Crystal	Symmetry	Case	Theory	Remark	Result
MgYPt2	-	thin film exposing the (110) face, approximately 7 Å thick, with In on the outermost Mg sites	GGA-PBEsol	-	density of states within about 0.2 eV of the Fermi energy 0.357 states/eV per atom
BaSi2	P4332	Br substituting for Si, 1 in 16	TM	-	calculated E_LUMO − E_HOMO 0.000 eV
Y3CuZn2	P4/mmm	(110) surface, 9.8 Å thick	BEEF-vdW	-	workfunction 3.53 eV
HfWMo2Si8	Cmmm	neutral C interstitial, 24-atom cell	BLYP	-	density of states within about 0.4 eV of the Fermi energy 0.283 states/eV per atom
TiNbO4	Pmma	(100) surface, 7.8 Å thick	r2SCAN+D3(BJ)	-	workfunction 3.94 eV
A15 V3Ir	Pm-3n	As-for-Ir substitution (As_Ir), sublattice concentration 1/8	r2SCAN meta-GGA	-	substitution energy 0.59 eV
VSe2	P-6m2	Bi substituting for Se (site 1 of 4), 1 in 24	DFT-LDA	-	density of states within about 0.4 eV of the Fermi energy 0.678 states/eV per atom; spin polarization near the Fermi level -20.93 %; total magnetic moment per cell 9.023 μ_B; largest single-site spin moment (m_max) 0.817 μ_B
In3Ga4PAs6	P1	neutral Ga antisite on the In site (Ga_In) (next to 3 As and 1 P), 28 atoms per supercell, pure elements as reference	DFT-LDA	doubtful: it includes the strain energy of another functional's geometry	formation enthalpy -0.16 eV